DFT results

1. GaAl4P5 (Imm2), +1% uniaxial strain along [010], other dimensions held: GFN1-xTB (tight binding) E_strain 0.832 meV atom⁻¹, stress along the uniaxial loading direction (positive for tension) 1.225 GPa